r2SCAN+rVV10 run on C5H4 (P1) finished: calculated VBM–CBM gap = 0.8 eV
r2SCAN+U run on Be4VO5 (P3m1) finished: average volume per atom = 8 Å3/atom
r²SCAN run on CaCuNiTe3 (P3) finished: highest magnetic moment on any atom = 0.52 μB, saturation magnetisation μ_0M_s = 0.02 T, magnitude of the spin polarisation P at the Fermi energy = 20 %
r2SCAN+rVV10 run on BaTaNS2 (P4mm) finished: ρ = 6.41 g/cm^3, E_compound − E_competing phases = 210 meV/atom, E_coh = 5.86 eV atom⁻¹